Calculated properties

ZnMgI<sub>4</sub> in #10 / DFT (LDA) (remark: doubtful: it includes the strain energy of another functional's geometry) / mixing energy relative to MgI<sub>2</sub> and ZnI<sub>2</sub> in the P-3m1 structure: 6.468 meV/atom